* Ge4SSe2Te in Pm, +0.75% (001) biaxial strain: rVV10 longest center-to-vertex distance in the Te coordination polyhedron 2.845 angstrom, lattice strain perpendicular to the (001) planes -0.423 %